DFT results

Within PBEsol on HSE06 geometries, a substitutional potassium impurity at the gallium site in β-gallium oxide (charge +1, spin 3/2, on the Ga site with 4 O at a mean 1.84 Å, about C1 symmetry, nucleus: K with 6 O at 2.22 to 3.22 Å, part of the defect, 2.22 Å from the atom with the most spin) (remark: a lower, rearranged state exists; the isotropic part lacks core polarization) is found to have an isotropic ³⁹K hyperfine coupling a of 4.09 MHz and an anisotropic ³⁹K hyperfine constant b (A∥ = a + 2b) of 2.18 MHz.